DFT results

With ωB97M-V//r2SCAN+rVV10, we obtain for the reaction RuCpEt(CO)2 → Ru(C5H5)Et(CO)* + CO (RuCpEt(CO)2 = dicarbonyl(cyclopentadienyl)(ethyl)ruthenium) on amorphous Al2O3 with 7.2 OH/nm² (simulation cell cross-section 1.11 nm²) (remark: not checked against measurements; one patch of a glass that a learned potential made; the slab has a lower form) an E(adsorbed products) − E(separated reactants) of 0.20 eV, a reaction energy to the fully separated products, referenced to the separated reactants of 0.50 eV, a ΔE_rxn (separated reactants → separated products, surface annealed) of 0.36 eV and a by-product desorption energy of 0.31 eV.

Calculations on SiGe:Al (F-43m, N_Al = 2.2×10²⁰ cm⁻³, 0.926% of Ge sites) (ordered alloy, periodic dopants in charge state q = 0, undoped lattice parameters from r2SCAN, w/o SOC) with TASK on r2SCAN geometries (remark: not checked against measurements) yield a L-valley energy relative to the conduction band minimum in the undoped host of 0.541 eV and a Δ(E_L − E_c) of the L conduction valley on doping of 0.005 eV.

With r2SCAN+rVV10, we obtain for the band of the antisymmetric Si-H stretch of SiH3 bonded to Si (4 modes per cell) at the reacting site after the step Si2H6(g) → SiH3* + SiH3* (at the two atoms of one dimer (bare Si and bare Si)) on otherwise hydrogen-passivated Si0.25Ge0.75(001)-2×1 surface (supercell cross-section 2.5 nm²) (remark: the product may have lower forms) a mean internuclear distance r of the bonds taking part in the stretch of 1.486 Å and a Cartesian IFC between the bonded atoms in the bond direction of 16.5 eV/Å².

With rev-vdW-DF2, we obtain for C-covered RuAl(110) surface with Al/Ru termination (atomic C adlayer) (cell cross-section 1.01 nm^2) (remark: not checked against measurements) a mean formation energy per adsorbate at 1.0 per nm², against CH4(g) and H2(g) of 1.25 eV, a mean formation energy per adsorbate at 3.9 per nm², against CH4(g) and H2(g) of 1.19 eV, a mean formation energy per adsorbate at 4.9 per nm², against CH4(g) and H2(g) of 1.46 eV, a mean formation energy per adsorbate at 5.9 per nm², against CH4(g) and H2(g) of 1.66 eV, a mean formation energy per adsorbate at 7.9 per nm², against CH4(g) and H2(g) of 1.90 eV and a mean formation energy per adsorbate at 8.9 per nm², against CH4(g) and H2(g) of 2.06 eV.

Calculations on a shorted thin-film capacitor of wurtzite-structured AlN(0001) with Ta-terminated TaC(111) as top and bottom electrodes (t_FE = 8 cation layers, TaC (rock salt) strained to the FE, abrupt interfaces, single domain) with r2SCAN+rVV10 (remark: not checked against measurements) yield a mid-film out-of-plane polarization as a fraction of the bulk value of 98 %.

Calculations on a surface Ru atom (bonded to O and 9 Ru, and to O of the adsorbate; 1.1 Å below the adsorbate-free surface's top heavy atom; one of 2 alike) beside intact adsorbed O3 on Ru(0001) with one hcp-bound O atom per four top-layer Ru atoms (2×2 periodicity) (coverage 0.99 × 10¹⁴ cm⁻²) with r2SCAN+rVV10 (remark: at best metastable, as a reacted form is lower) yield a ruthenium–oxygen bond length of 2.02 Å, a length of the shortest ruthenium–ruthenium bond of 2.54 Å, a length of the longest ruthenium–ruthenium bond of 2.87 Å and a substrate–adsorbate bond distance d(Ru–O) of 2.09 Å.

With ωB97X-D3(BJ), we obtain for gaseous WF3 (name: tungsten trifluoride) (remark: a ground state's spin is unsure) a center-to-ligand W-F separation of 1.874 Å and an angle subtended at W by two F atoms of 120 deg.

Calculations on an O atom (bonded to 3 Ga; 3.14 Å from the defect) at interstitial H (charge +1; as a hydroxyl; nearest metals Ga at 2.5 Å, Zn at 2.5 Å, Zn at 2.5 Å, Zn at 2.6 Å and Ga at 3.0 Å) in amorphous InGaZnO4 with r²SCAN (remark: such values missed their lab check; a learned potential made the glass) yield a C_Q (e²qQ/h) of ¹⁷O of 5.66 MHz and a quadrupole asymmetry parameter η of 0.36.

With r²SCAN, we obtain for a Ga atom (neighbours O at 1.84, 1.84 and 1.85 Å; H at 1.57 Å; nearest metal Ga at 3.08 Å; 1.57 Å from the defect) at interstitial H (charge -1; as H on metal; nearest metals Ga at 1.6 Å, Ga at 2.1 Å, Ga at 3.0 Å, Ga at 3.1 Å and Zn at 3.3 Å) in amorphous ternary oxide containing gallium and zinc in a mole ratio of 5 to 1 (remark: not checked against measurements; a learned potential made the glass; usually not the lowest form at this charge; includes a lasting rearrangement of the glass; without the cell's charged background, about 0.2 eV higher per unit of positive charge; with the core hole its sign may differ) an initial-state contribution to the Ga 1s binding energy shift from the average over Ga atoms in the defect-free film of 0.29 eV and an initial-state chemical shift of the Ga 1s XPS binding energy from the same atom's defect-free value of 0.03 eV.

With ωB97M-V//ωB97X-D3(BJ), we obtain for the gas-phase ion-pair formation e⁻ + IrF3(NH2) → IrF3⁻ + NH2⁺ + e⁻ (remark: not checked against measurements; a ground state's spin is unsure) a thermochemical reaction threshold ΔE(0 K) of 11.20 eV.

Calculations on O-vacancy defect near the interface of an amorphous SiO2 film on amorphous InGaZnO4 (model #2) (5.3 Å into the amorphous SiO2 from interface 2, total charge 0, reaction: Si-Si + H2 → Si-H + H-Si) with HSE06 + transition-state theory with a kT/h prefactor (remark: one path at one site in one model; may include a change elsewhere in the stack; not checked against measurements) yield a base-10 logarithm of the zero-point-corrected forward rate in s⁻¹ at 125 °C of -8.3, a base-10 logarithm of the zero-point-corrected forward rate in s⁻¹ at 400 °C of 0.6, a log10 k_r (s⁻¹, ZPE-corrected, T = 125 °C) of -29.8 and a log10 k_r (s⁻¹, ZPE-corrected, T = 400 °C) of -12.1.

Calculations on a Cl atom (bonded to Al) of intact adsorbed AlMeCl2 on bare Ir(111) (coverage 0.98 per nm²) with RPBE ΔSCF on r2SCAN+rVV10 geometries (remark: not checked against measurements) yield a core-level Cl 2p3/2 binding-energy shift (relative to Cl bonded to Al in gaseous AlMeCl2, after adding the adsorbate-free surface's work function) of -2.13 eV.

With ωB97M-V without VV10//ωB97X-D3(BJ), we obtain for gaseous MoClBr2 (name: dibromochloromolybdenum) (remark: not checked against measurements) a mean static electronic polarizability ⟨α⟩ of 14.9 Å^3.

Calculations on an indium-for-beryllium substitution in bromellite (beryllium oxide) (direction-averaged, q = +1, n_def = 1e20 cm⁻³, carrier-phonon scattering not included) with PBEsol (partly with r2SCAN force constants) + T-matrix and Boltzmann transport (remark: the same calculation in r2SCAN missed its lab check on dopants that give free carriers; the defect's scattering is probably a little low; from a small supercell, whose images affect the defect strongly) yield a lattice contribution to thermal conductivity at 300 K including boundary scattering with L_b = 20 nm of 44.1 W/(m K), a lattice contribution to thermal conductivity at 300 K including boundary scattering with L_b = 100 nm of 92.3 W/(m K) and a lattice contribution to thermal conductivity at 300 K including boundary scattering with L_b = 1000 nm of 132 W/(m K).

With rev-vdW-DF2//r2SCAN+rVV10, we obtain for the reaction O-Sn(NMe2)3* + H → O-Sn(NMe2)2(NMeCH2)* + H2 (hydrogen abstraction by a radical; following O-H* + Sn(NMe2)4 → O-Sn(NMe2)3* + HNMe2; the grafted Sn is bonded to one O of the surface) on low-cristobalite SiO2(101) with 4.9 single silanol groups per square nanometre (periodic surface cell, 1.63 nm²) (remark: not checked against measurements; no saddle was found) an energetic span δE, max(E_j − E_i) with state j after state i, desorption included of 0.03 eV.

Calculations on the reaction NH3* → NH2* + H* on Si-terminated IrSi(011) (axes b < a < c) with harmonic transition-state theory on RPBE//rev-vdW-DF2 yield a log10(k_f/s⁻¹) at 200 °C of 5.7, a log10(k_f/s⁻¹) at 300 °C of 6.9, a log10(k_f/s⁻¹) at 400 °C of 7.7, a log10 of the reverse rate constant in s⁻¹ at 300 °C, per site at unit coverages of 5.6 and a log10 of the reactive sticking probability at 300 °C of -2.2.

With B3LYP-D4/C-PCM, we obtain for the first intermediate in the aqueous cleavage of the Si-O bond of SiF3-OAs(OH)2 (a cluster model of arsenic-doped oxide) by HF (3 further explicit waters, etchant at 1 mol/L, associative path; at this point: adduct) a Si–O distance to the leaving group of 1.655 Å.

With HSE06//r2SCAN+rVV10, we obtain for the reaction HCl(g) → Cl(surface) + 1/2 H2(g) on originally adsorbate-free β-Si3N4(10-10) following uptake of 13.6 Cl atoms nm⁻² (1.32 nm^2 surface supercell) (remark: not checked against measurements; a rebuilt layer, which a real surface needn't reach) a mean ΔE_rxn from zero up to this coverage of 0.23 eV.

Calculations on the gas-phase dissociation MoCl5(SMe)⁺ (rearranged) → MoCl5 + SMe⁺ with ωB97M-V//ωB97X-D3(BJ) (remark: not checked against measurements) yield a fragmentation energy at 0 K of 2.16 eV.

Calculations on an O atom (bonded to 1 In and 3 Zn; 3.73 Å from the defect) at an O vacancy (charge 0; the missing O was bonded to 4 Zn; nearest metals Zn at 1.4 Å, Zn at 1.7 Å, Zn at 2.1 Å, Zn at 2.5 Å and Zn at 3.6 Å) in amorphous In-Zn oxide (In:Zn = 1:5) with r²SCAN (remark: not checked against measurements; a learned potential made the glass; with the core hole its sign may differ) yield an initial-state contribution to the O 1s binding energy shift from the average over O atoms in the defect-free film of -0.42 eV and an initial-state chemical shift of the O 1s XPS binding energy from the same atom's defect-free value of 0.13 eV.

With r2SCAN+rVV10, we obtain for an unsupported 5-cation-layer HfO2 (-111) slab cleaved from the monoclinic P21/c phase (44 Å² surface cell, 3 H2O added to each of the top and bottom faces) (remark: not checked against measurements) a cation interlayer distance d_1,2, counted from the surface and averaged over the two sides of the slab of 3.131 Å and a cation interlayer distance d_2,3, counted from the surface and averaged over the two sides of the slab of 3.142 Å.

With r²SCAN, we obtain for an Al atom (bonded to 3 O at 1.82 to 1.95 Å and 4 W at 2.71 to 3.21 Å; 2.2 Å into the amorphous Al2O3 from the electrode's outer plane) in a stack of W(110)/a-Al2O3/W(110) (remark: one small model of the interface; the stack has a lower, rebuilt form) a topological (Bader) charge of Al in the ground state of 2.01 e and a core-hole-induced increase in on-site electron occupation for bands within about 1 eV of E_F of 0.12.

With LC-ωPBE-D3(BJ)/SMD//B3LYP-D4 with no outer waters, we obtain for the aqueous [TeO(OH)5]⁻/[TeO2(OH)]⁻ redox couple (reduction consumes 2 H⁺ and 2 e⁻ and releases 3 H2O) (remark: the same calculation in ωB97M-V/SMD missed its lab check; the method's mean absolute error on like measurements is 0.44 V) a standard reduction potential E° versus the standard hydrogen electrode of 0.99 V.

With HSE06-D3(BJ)//r2SCAN+rVV10 with a ωB97M-V cluster correction, we obtain for the reaction Si-H* + SiHCl3 → Si-Cl* + SiH2Cl2 (ligand's swap with surface hydrogen) on H/Si(100)-(2×1) with one H at each end of every dimer (slab area 1.18 nm² per cell) (remark: not checked against measurements) a pre-reaction adsorption energy (negative = energetically favorable) of -0.43 eV, an E_rxn (non-interacting reactants to non-interacting products) of -0.03 eV, an energy of reaction with all products still adsorbed, relative to the isolated reactants of -0.36 eV and a gaseous product desorption energy of 0.33 eV.

Calculations on a freestanding 0.72-nm-thick (100)-oriented thin film of cubic nickel monoaluminide (NiAl) (space group Pm-3m, cubic) (5 atomic layers thick, Al-terminated top and bottom, top side covered with 6.1 ordered O adatoms per nm², current in the [010] direction at 300 K) with RPBE on rescaled r2SCAN geometries (remark: not checked against measurements) yield a conductance per unit width in the ballistic limit (Fermi energy shifted by -0.2 eV) of 7.41 G₀/nm, a conductance per unit width in the ballistic limit (Fermi energy shifted by -0.1 eV) of 7.08 G₀/nm, a conductance per unit width in the ballistic limit (Fermi energy shifted by +0.1 eV) of 8.79 G₀/nm and a conductance per unit width in the ballistic limit (Fermi energy shifted by +0.2 eV) of 8.80 G₀/nm.

Calculations on a Ga atom (bonded to 4 O; 3.56 Å from the defect) at an O vacancy holding two H (charge +2; as one H on metal and a hydroxyl; the missing O was bonded to 1 In, 1 Ga and 2 Zn; nearest metals In at 2.0 Å, Zn at 2.2 Å, Zn at 2.4 Å, Ga at 2.6 Å and Zn at 3.5 Å) in In-Ga-Zn oxide (amorphous, 1:1:2 metal atomic ratio) with r²SCAN (remark: not checked against measurements; a learned potential made the glass; includes a lasting rearrangement of the glass; without the cell's charged background, about 0.2 eV higher per unit of positive charge; with the core hole its sign may differ) yield an initial-state contribution to the Ga 1s binding energy shift from the average over Ga atoms in the defect-free film of 0.49 eV and an initial-state chemical shift of the Ga 1s XPS binding energy from the same atom's defect-free value of -0.08 eV.

Calculations on Hf0.5Zr0.5O2 (polar orthorhombic, No. 29) doped with Al on 3.12% of cation sites and F on 1.56% of anion sites (cell and ions relaxed to zero stress, single Zr16Hf15AlO63F SQS cell, single-domain state, 1 along the long axis, 3 along P measured from the fluorite phase) with r²SCAN (remark: not checked against measurements) yield a stiffness matrix element C44 of 88 GPa, a stiffness matrix element C55 of 81 GPa and a stiffness matrix element C66 of 119 GPa.

Calculations on an In atom (bonded to 6 O at 2.10 to 2.40 Å) in amorphous ternary oxide containing indium and gallium in a mole ratio of 3 to 1 (melt-quench model no. 4, without defects) with r²SCAN (remark: such values missed their lab check, which had only other elements; a learned potential made the glass; the sign means little, as η is near 1) yield a QCC C_Q for In-115 of 218 MHz and a quadrupole asymmetry parameter η of 0.90.

With LDA, we obtain for t-phase Hf0.5Zr0.5O2 (P42/nmc) with 12.5% Dy (cation-site basis) and 3.12% compensating O vacancies (O-site basis) (stress-free, Hf14Zr14Dy4O62 SQS supercell, one configuration) (remark: the same calculation in r2SCAN+rVV10 missed its lab check; the tetragonal cell is distorted, and is tetragonal only on average; nearer to cubic than to tetragonal) an energy referenced to the polar Pca21 structure of -38.9 meV per formula unit.

Calculations on the recoil ejection of Cl from the surface of Si0.5Ge0.5(100)-(2×1), with one H on each dimer atom, then modified (H replaced by Cl: 6.5 per nm²) (outermost Cl atom with 1 Cl-Ge bond to the surface, recoil along the outward surface normal, 1.22 nm² cell, 0 K) with HSE06 on r2SCAN geometries (remark: not checked against measurements) yield an energy required to fully detach neutral Cl without re-optimisation of any atomic positions of 3.54 eV.

With transition-state theory on PBEsol with r2SCAN+rVV10's prefactor, we obtain for a lone Cu adatom on an Sn-doped Cu(111) surface (1/4 of top-layer sites substituted) (remark: not checked against measurements; the added element's arrangement is assumed) a single-path hopping rate in the most favorable direction at 25 °C of 180000 s⁻¹, a single-path hopping rate in the most favorable direction at 100 °C of 5.1e+06 s⁻¹, a single-path hopping rate in the most favorable direction at 250 °C of 2.2e+08 s⁻¹ and a single-path hopping rate in the most favorable direction at 400 °C of 1.8e+09 s⁻¹.

With a collision-limit estimate on CCSD(T)//PBE0-D3(BJ), we obtain for the gas-phase reaction YCl2(NEt2) → YCl2 + NEt2 (remark: not checked against measurements) a log10(k∞,max/s⁻¹) at 200 °C of -22.6, a log10(k∞,max/s⁻¹) at 300 °C of -15.3 and a log10(k∞,max/s⁻¹) at 400 °C of -10.1.